Calculated properties

HSE06 gives CrCl2 [Pnnm] a theoretical minimum direct band gap of 3.63 eV.

HSE06 predicts that Na5Pr4Si4O16F [#82] (remark: 4f levels left out) has a theoretical minimum direct band gap of 6.27 eV.

HSE06 gives C12H30N2O14 [#2] a theoretical minimum direct band gap of 5.07 eV and a theoretical band gap with SOC of 5.07 eV.

HSE06 gives Yb2O3 (ytterbium oxide) [#206] a theoretical minimum direct band gap of 4.64 eV. In the lab, Yb2O3 (Ia-3) shows a band gap of 5.2 eV.